DFT results

Formula	Case	Theory	Remark	Solute segregation energy, referenced to a substitutional site in bulk CoSi2 (negative values favour segregation) [eV]
Cl_Co substitutional defect at the Σ11 (113) symmetric [1-10]-tilt grain boundary in fluorite CoSi2	replacing cobalt 3.5 Å from the grain-boundary plane, one solute atom for every 0.94 nm²	r2SCAN meta-GGA	not checked against measurements	0.83
Cl substituting for Co at the coincidence interface of Si-terminated CoSi2(111) with N-terminated WC-type TaN(0001)	Co-site substitutional solute 1.5 Å off the interface plane, 1 solute per 0.86 nm², 7:12 surface-cell ratio, 10.9° in-plane rotation, TaN under -2.2% and -2.2% strain	r2SCAN meta-GGA	not checked against measurements; an idealized interface, with no sites tried inside the TaN; a lower structure may exist; the clean interface may be only metastable	-1.21